Calculated properties

Within PBE+D3(BJ), a two-dimensional structure of titanium(IV) selenide (two monolayers stacked with a 180° twist, selenium above titanium) is found to have an E$_{vac}$ − E$_{F}$ of 5.4 eV.

ordered PdSi$_{0.5}$Ge$_{0.5}$ [No. 14] (2/2 superlattice) was studied in PET-OMAD-S (machine-learned potential), where its bulk modulus B$_{0}$ equals 146 GPa.

A sheet of WSeTe (two layers, parallel, Te over Se) was studied in r2SCAN+rVV10, where its theoretical bandgap equals 0.9 eV.

FeNiB$_{2}$ [No. 26] was studied in optB88-vdW, where its DOS within ~0.4 eV of E$_{F}$ equals 0.406 states/eV per atom.

Within PET-MAD-S 1.6 (machine-learned potential), In2GaAs2Sb [P3m1] is found to have an atomic volume of 29 A^3/atom.

NbCr$_{2}$RuCN [No. 6] (2/2 superlattice) was studied in PBE, where its atomic volume equals 11 A^3/atom.

NiPtPd2Si4 [P-1] (2 + 2 superlattice) was studied in PBE, where its atomic volume equals 14 A^3/atom.

Co$_{2}$Ni$_{2}$Si$_{3}$Ge [No. 6] (1/1 superlattice) was studied in GFN1-xTB (tight binding), where its G$_{H}$ equals 52.65 GPa, its aggregate Young's modulus Y (VRH) equals 138.5 GPa and its highest phonon frequency at q = 0 for the cell used in the calculation equals 377.3 1/cm.

PtPdGe$_{2}$ [No. 31] was studied in LDA, where its atomic volume equals 16 A^3/atom.

Within rev-vdW-DF2, a sheet of FeBr2 (two layers, turned 180°, Br over Br) is found to have an a-axis length of 3.667 Å, a mean nearest-neighbour distance of 2.601 Å, a separation of the outermost nuclei along the surface normal of 9.786 Å and a center-to-center interlayer distance of 6.762 Å.

A two-dimensional structure of tantalum disulphide (bilayer, one layer rotated by 180°, S at the hollow site) was studied in rSCAN, where its E$_{vac}$ − E$_{F}$ equals 6.1 eV.

ScVGaAs [No. 31] was studied in PET-OMAD-S (machine-learned potential), where its bulk modulus B$_{0}$ equals 118 GPa.